Calculated properties

1. hydroxylated α-Al2O3(0001) termination with 15.3 μ-OH/nm², surface O atom (bonded to 2 Al, and to Ti of the adsorbate; accepting an H bond from O; level with the adsorbate-free surface's top heavy atom) beside the adsorbed product of the step O-H* + TiCl4 → O-TiCl3* + HCl, coverage 0.73 per nm²: r2SCAN+rVV10 (remark: the product may have lower forms) distance from O to its nearest bonded Al neighbour 1.86 angstrom, distance from O to its farthest bonded Al neighbor 1.99 angstrom, d(O–Ti_ads) 1.82 angstrom, H···acceptor distance of the hydrogen bond accepted from O 2.27 angstrom